First-principles data

When Sc2TeSe in P-6m2 is calculated with DFT-PBEsol, the elastic constant C13 is 70.05 GPa, the elastic constant C33 is 135.9 GPa, the elastic constant C44 is 73.05 GPa, the Drude plasma energy (mean over directions) is 2.986 eV, the Drude plasma energy (in the basal plane) is 2.858 eV and the Drude plasma energy (along c) is 3.225 eV.
We ran DFT-PBEsol on Ta3VC2 in Pm (on the lattice of Ta3NbC2) and found that its electron-phonon coupling constant λ is 0.199 and its electrons' mean free path at 300 K is 10.73 nm.
When InAu2ZnAl in P3m1 is calculated with PBEsol+D3(BJ), the calculated band gap is 0.00 eV.
When Mg3BN3 in P4/mmm (+1.2% uniaxial strain parallel to [110]) is calculated with rSCAN, the energy relative to the unstrained cell is 0.622 meV/atom and the uniaxial stress, positive in tension is 1.684 GPa.
We ran AM05 on Hf2VNbN4 in P3m1 (remark: doubtful: it includes the strain energy of another functional's geometry) and found that its energy of formation is -1.39 eV/atom.
We ran DFT-r2SCAN on Cs2AuAs in Cmcm (remark: doubtful) and found that its mean electronic relative permittivity is 6.343 and its long-wavelength refractive index (mean over directions) is 2.519.
When AlGeO3 in P-31m (at 2.5 GPa) is calculated with DFT-r2SCAN (remark: without LO-TO splitting), the top optical phonon is 834 cm-1.
We ran DFT-PBEsol on ZrTiHfN3 in Imm2 and found that its volume is 10.9 Å³/atom.
We ran r²SCAN-L on LaAl2Si2 in P-3m1 (biaxial ε∥ = +1%, (0001) plane) and found that its volume is 21.8 Å³/atom.
We ran DFT-HSE06 on Ca2RhZn3 in R-3m (remark: without LO-TO splitting) and found that its top optical phonon is 212 cm-1.
When LaLuCu2O2Se2 in P4mm (+1% biaxial strain in the (100) plane) is calculated with DFT-r2SCAN, the calculated smallest direct gap is 1.383 eV.
We ran DFT-PBEsol on BaNiZnF6 in P312 and found that its energy of formation is -2.62 eV/atom.